First-principles data

La$_4$Mg$_6$CaBa (#139) | MS0 | enthalpy of formation -0.09 eV atom⁻¹
Cd$_2$SeTe (#166) | PBEsol | enthalpy of formation -0.35 eV atom⁻¹
In2Al3As3Bi2 (Imm2) | PBEsol | enthalpy of formation -0.12 eV atom⁻¹
SnCdCu$_2$S$_2$Te$_2$ (#42) | HSE06 | enthalpy of formation -0.40 eV atom⁻¹
Al$_3$Ir$_2$Y (#191) | PBEsol | enthalpy of formation -0.81 eV atom⁻¹
Zn$_3$HgSSe$_3$ (#8) | r2SCAN | enthalpy of formation -0.71 eV atom⁻¹
AgNaSe (#194) | PBEsol | enthalpy of formation -0.56 eV atom⁻¹
Ga$_3$BP$_4$ (#160) | PBEsol | enthalpy of formation -0.24 eV atom⁻¹
Mo2NbIr (P42/mmc) | optB88-vdW (remark: doubtful: it includes the strain energy of another functional's geometry) | enthalpy of formation -0.19 eV atom⁻¹
PbCuGeAs$_3$ (#1) | r2SCAN | enthalpy of formation -0.01 eV atom⁻¹
AuRb$_2$Cl (#123) | WC | enthalpy of formation -1.04 eV atom⁻¹
Rh$_2$IrTe$_3$S$_6$ (#12) | HSE06 | enthalpy of formation -0.36 eV atom⁻¹
TiNbCSi (Pmm2) | PET-MAD-S 1.6 (machine-learned potential) | enthalpy of formation -0.35 eV atom⁻¹
Y$_4$Te$_3$Se$_3$S (#5) | LDA (remark: doubtful: it includes the strain energy of another functional's geometry) | enthalpy of formation -1.63 eV atom⁻¹
RbZnGaBr6 (P312) | PBEsol | enthalpy of formation -1.14 eV atom⁻¹
Ir$_3$Hf$_2$Sc (#123) | r2SCAN+SOC | enthalpy of formation -1.02 eV atom⁻¹
KTl2AlF6 (Fm-3m) | r2SCAN | enthalpy of formation -2.98 eV atom⁻¹
Ti$_2$W$_2$Si$_3$Ge (#6) | LDA (remark: doubtful: it includes the strain energy of another functional's geometry) | enthalpy of formation -0.30 eV atom⁻¹
CaSWO$_6$ (#143) | rMS-RPBEl | enthalpy of formation -1.86 eV atom⁻¹
AlGa$_3$Sb$_3$N (#25) | HSE06 | enthalpy of formation -0.12 eV atom⁻¹
TiCuB (Cmcm) | BEEF-vdW | enthalpy of formation -0.58 eV atom⁻¹
Mn2InB2 (Cmmm) | r2SCAN | enthalpy of formation -0.03 eV atom⁻¹
ZrSn2S2Se4 (C2/m) | BEEF-vdW (remark: doubtful: it includes the strain energy of another functional's geometry) | enthalpy of formation -0.64 eV atom⁻¹
Mg$_2$SrBa (#123) | vdW-DF3-opt2 | enthalpy of formation -0.09 eV atom⁻¹